DFT results

When the reaction Hf-O + CH3OH → Hf-OCH3 + H-O of one molecule with one Hf-O bond in HfSiO4 (amorphous) (at one 1.98 Å bond picked for a low transition state, with the attacked Hf bonded to 6 O, and the leaving O to 1 Si and 1 Hf at an angle of 142° to the bond, before the molecule comes) is calculated with r2SCAN+rVV10 (remark: a learned potential made the glass), the net atomic charge on the attacked Hf (Bader) is 2.65 e and the QTAIM charge of the leaving O atom is -1.46 e.